With HSE06+D3, we obtain for C10H6Se2 (P-1) a computed Eg (direct) of 3.224 eV and a harmonic mean of the directional hole effective masses of 2.368 m_e. Calculations on CSe2 (carbon diselenide) (P42/mnm, tetragonal) (under 2 GPa pressure) with HSE06+D3 yield a computed Eg (direct) of 2.574 eV. Calculations on C3Br3N3 (C2/c, monoclinic) (with the lattice vectors of C3Cl3N3) with HSE06+D3(BJ) yield a computed Eg (direct) of 4.574 eV and a harmonic mean of the directional hole effective masses of 3.062 m_e. Calculations on ordered CdS0.75Te0.25 (Pm, monoclinic) with HSE06 yield a computed Eg (direct) of 1.321 eV.